First-principles data

According to r2SCAN, Ca<sub>3</sub>CdF<sub>8</sub> (#221) has a maximum zone-centre phonon frequency ω<sub>max</sub> of the modelled cell of 403.0 1/cm and an E<sub>mix</sub> (ref. CaF<sub>2</sub> and CdF<sub>2</sub>, both Fm-3m) of 1.888 meV/atom.

According to r2SCAN, Ga<sub>4</sub>SiO<sub>8</sub> (#12) has a maximum zone-centre phonon frequency ω<sub>max</sub> of the modelled cell of 869.8 1/cm.

According to r2SCAN+D3(BJ), Ba<sub>2</sub>CaSrNb<sub>2</sub>O<sub>9</sub> (#164) has a maximum zone-centre phonon frequency ω<sub>max</sub> of the modelled cell of 843.2 1/cm.

According to PBEsol, Li2MnSnSe4 (I-4) (+1.5% biaxial strain in the (001) plane) has a maximum zone-centre phonon frequency ω<sub>max</sub> of the modelled cell of 346.3 1/cm, a max. atomic spin moment m<sub>s</sub> of 4.141 Bohr magnetons, a strain-induced change in total energy of 0.912 meV/atom and an average in-plane normal stress (+ tensile, − compressive) of 0.385 GPa.

According to rev-vdW-DF2, K<sub>2</sub>GeAs<sub>2</sub> (#72) has a maximum zone-centre phonon frequency ω<sub>max</sub> of the modelled cell of 253.1 1/cm.

According to PET-MAD-S 1.6 (machine-learned potential), AgAuAl<sub>2</sub>S<sub>4</sub> (#82) has a maximum zone-centre phonon frequency ω<sub>max</sub> of the modelled cell of 432.1 1/cm.

According to PBE0, BaLaNaS<sub>3</sub> (#63) has a maximum zone-centre phonon frequency ω<sub>max</sub> of the modelled cell of 303.8 1/cm.

According to PET-MAD-S 1.6+D3(BJ) (machine-learned potential), GaAlTe2Se (Cc) has a maximum zone-centre phonon frequency ω<sub>max</sub> of the modelled cell of 392.2 1/cm and an E<sub>mix</sub> (ref. GaAlSe<sub>3</sub> and GaAlTe<sub>3</sub>, both Cc) of 3.056 meV/atom.

At the r2SCAN+rVV10 level, ordered Mo<sub>0.5</sub>W<sub>0.5</sub>F<sub>5</sub> (#2) shows a maximum zone-centre phonon frequency ω<sub>max</sub> of the modelled cell of 733.7 1/cm, a max. atomic spin moment m<sub>s</sub> of 0.845 Bohr magnetons and an E<sub>mix</sub> (ref. MoF<sub>5</sub> and WF<sub>5</sub>, both C2/c) of -38.81 meV/atom.

According to r2SCAN, ordered NaCaAs<sub>0.25</sub>P<sub>0.75</sub> (#215) has a maximum zone-centre phonon frequency ω<sub>max</sub> of the modelled cell of 257.1 1/cm and an E<sub>mix</sub> (ref. NaCaP and NaCaAs, both F-43m) of 1.459 meV/atom.

According to HSE06, Al<sub>4</sub>CS<sub>4</sub> (#36) has a maximum zone-centre phonon frequency ω<sub>max</sub> of the modelled cell of 743.3 1/cm.

According to MACE-MPA-0 (machine-learned potential), PbV<sub>2</sub>O<sub>6</sub> (#21) has a maximum zone-centre phonon frequency ω<sub>max</sub> of the modelled cell of 929.0 1/cm.